DFT results

(100)-oriented MoPt2-type VNi2 surface, 5.0 Å film by DFT (LDA) => D(E) averaged from about 0.2 eV below to about 0.2 eV above EF 1.545 states/eV per atom
Hg2ZnTe3, (010) film, about 13 Å thick ({110} on the underlying cubic axes), with Se for the outermost Te by DFT (LDA) => calculated lowest direct bandgap 0.366 eV